First-principles data

Compound	Space group	Functional	Result
Hf6Cd4Tl2N3	C2/m	LDA	D_calc 12.88 g cm⁻³; energy relative to competing phases -15 meV/atom; density of states at the Fermi level 0.39 per eV per atom
Ba12BiV7O32	Cm	r2SCAN	D_calc 5.37 g cm⁻³; energy relative to competing phases 17 meV/atom; cohesive energy 5.88 eV atom⁻¹
WMo2Si	P4_2/mmc, tetragonal	vdW-DF-cx	D_calc 11.51 g cm⁻³; energy relative to competing phases 42 meV/atom; density of states at the Fermi level 0.45 per eV per atom
Ba3Y2Si3O12	Ia-3d	r2SCAN	D_calc 4.99 g cm⁻³; energy relative to competing phases 75 meV/atom; cohesive energy 6.46 eV atom⁻¹
Ta9Au2	I4/mmm, tetragonal	r2SCAN	D_calc 17.14 g cm⁻³; energy relative to competing phases 16 meV/atom; cohesive energy 7.15 eV atom⁻¹; density of states at the Fermi level 0.95 per eV per atom
Ti9W2O24	C222, orthorhombic	r²SCAN+U	D_calc 4.69 g cm⁻³; energy relative to competing phases 41 meV/atom
NbMoSe	P4/nmm, tetragonal	rev-vdW-DF2	D_calc 8.10 g cm⁻³; energy relative to competing phases 147 meV/atom; density of states at the Fermi level 0.69 per eV per atom
Cr2W2O9	R-3c, rhombohedral	r²SCAN+U	D_calc 7.44 g cm⁻³; energy relative to competing phases 39 meV/atom
Sr5Mg24Si18	Cmmm, orthorhombic	LDA	D_calc 2.52 g cm⁻³; energy relative to competing phases 34 meV/atom; density of states at the Fermi level 0.25 per eV per atom
Be2GaGeSiN5	P2_1, monoclinic	r2SCAN	D_calc 4.63 g cm⁻³; energy relative to competing phases 23 meV/atom; cohesive energy 5.27 eV atom⁻¹
CuCo5Au6O12	P-31m, trigonal	r²SCAN+U	D_calc 10.80 g cm⁻³; energy relative to competing phases 2 meV/atom; density of states at the Fermi level 0.16 per eV per atom
Pd2GaGe	P2_1/m, monoclinic	r2SCAN	D_calc 9.29 g cm⁻³; energy relative to competing phases 25 meV/atom; cohesive energy 4.24 eV atom⁻¹; density of states at the Fermi level 0.30 per eV per atom